Simulation summary

Compound  Case  Theory  Distance from the Co centre to the nearest ligand C atom [Å]  Center-to-ligand d_max(Co–C) [Å]  Co–N separation [Å]  C–Co–Ct angle (Ct = cyclopentadienyl centroid) [degrees]  ∠C–Co–N [degrees]  ∠Cp–Co–N [degrees]
gaseous CoCp(CO)(NCMe)⁺  doublet, cation of: (acetonitrile)(carbonyl)(cyclopentadienyl)cobalt  ωB97X-D3(BJ)  1.849  2.136  1.916  126  99  132